Calculated properties

Ni4FeV in Cmmm (in the VFePd4 lattice) was studied in DFT (PBEsol) (remark: doubtful), where its bulk modulus B equals 37 GPa.